Calculated properties

antipolar orthorhombic (Pbca) HfO2 with Y on 6.25% of the cation sites and compensating vacancies on 1.56% of the O sites, clamped to the polar phase's (001) plane at +2% biaxial strain, in its own lowest orientation, one quasi-random Hf30Y2O63 cell
functional: r2SCAN+rVV10
remark: not checked against measurements
shortest edge of the pseudocubic cell: 4.948 Å
middle edge of the pseudocubic cell: 5.135 Å
longest edge of the pseudocubic cell: 5.350 Å

α-cristobalite SiO2(101) with 4.9 single silanols per nm², band of the bend of OH bonded to Si (one mode per cell) at the reacting site after the step O-HfCl3* + H2O → O-HfCl2(OH)* + HCl (earlier: HfCl4 binds at O-H and loses Cl as HCl), 1.6 nm² cell
functional: DFT-PBEsol
remark: not checked against measurements; the product may have lower forms; rough, from few k-points
infrared intensity (per cell, summed over both in-plane directions): 61 km/mol

transition state of the gas-phase abstraction Ru(PhEt)(chd) + F → Ru(cyclo[CH2CHCHCHCHCH])(PhEt) + HF, doublet path; PhEt: ethylbenzene, chd: 1,3-cyclohexadiene
functional: ωB97X-D3(BJ)
magnitude of the imaginary frequency: 413 cm-1
total Hirshfeld charge on the first reactant's atoms: 0.48 e
net spin population on the first reactant's atoms: 0.97

near-interface O vacancy in Al₂O₃/GaN(0001), amorphous Al₂O₃ on GaN(0001) (Ga face), interface no. 1, 2.7 Å from the interface into the Al₂O₃
functional: HISS
remark: one site in one model; includes a wider rearrangement of the stack; a nearby site is lower; a lower state of another sort isn't counted; a lower structure may be missing; the same calculation in HSE06 missed its lab check
transition level above valence band of GaN (+2/0): 4.04 eV

c-boron nitride, B_N center, charge -1, spin 1/2, about C3v symmetry, nucleus: N with 4 B at 1.56 Å, 5.18 Å from the atom with the most spin, mean of 3 alike
functional: DFT-HSE06
principal ¹⁴N hyperfine value (smallest in size): 0.80 MHz
principal ¹⁴N hyperfine value (middle in size): 0.83 MHz
principal ¹⁴N hyperfine value (largest in size): 1.66 MHz
core-polarization part of the isotropic ¹⁴N hyperfine coupling: -0.21 MHz

hafnon (hafnium silicate), Sb_Hf center, charge -2, spin 1/2, about D2d symmetry, nucleus: Sb with 4 O at 2.25 Å, part of the defect and with the most spin
functional: r2SCAN on HSE06 geometries
remark: this charge is never the stable one
quadrupole coupling eQVzz/h of ¹²¹Sb: 1017 MHz
net spin on the atom (in its Voronoi cell): 0.453 electrons

Pt impurity at the bcc-Mo Σ19(116)[11̄0] STGB, areal solute density 1/0.61 nm⁻²
functional: DFT-PBEsol
remark: only its sign in r2SCAN was checked against measurements
Rice-Wang change in the work of separation per solute atom (negative if embrittling) (solute left where the cleavage finds it): -0.17 eV

clean antimony-terminated silicon (001) surface, 2×1, reaction 2 Sb (top layer) → Sb2(g) + a dimer vacancy (desorption of a group V dimer) at the two atoms of one dimer (bare Sb and bare Sb), periodic surface cell, 2.36 nm²
functional: RPBE//r2SCAN+rVV10
remark: not checked against measurements; for the first to leave a perfect terrace
reaction energy (to the separated products): 3.15 eV